First-principles data

Sn2GeSeS2 [#8] was studied in PBEsol, where its maximum zone-centre vibrational frequency of the computational cell equals 233.5 cm⁻¹.

Ti3VC2Si2 [#6] was studied in r2SCAN, where its E_f equals -0.76 eV per atom.

MgAg2SnSSe3 [#8] was studied in HSE06, where its Sn-site bond length averaged over the 4 nearest neighbours equals 2.516 Å.

Ga2AlNP2 [#156] (+3% (0001) biaxial strain) was studied in TM (remark: doubtful: the cell isn't fully relaxed), where its average volume per atom equals 17.9 Å³ per atom.

Ni3Ag2AuIn6 [#148] was studied in PET-OMat-S (machine-learned potential), where its E_f equals -0.07 eV per atom.

ScWV4 [#216] was studied in WC, where its E_f equals 0.11 eV per atom.

Within PBEsol, TaNi2Cu [#47] is found to have an E_f of -0.14 eV per atom.

K3Na6AsP2 [#71] was studied in PBEsol, where its polycrystalline longitudinal sound velocity equals 4.335 km/s, its transverse sound velocity v_t of the polycrystalline aggregate equals 2.504 km/s and its Debye temperature from elastic constants equals 288.9 K.